Cs2K2ZnBi2 (space group R-3m) / HSE (remark: without LO-TO splitting) / highest-frequency Γ mode without LO–TO splitting 244 cm⁻¹
HgSnS₂ (space group P3̄m1) / PET-OMAD-S (machine-learned potential) (remark: without LO-TO splitting) / highest-frequency Γ mode without LO–TO splitting 337 cm⁻¹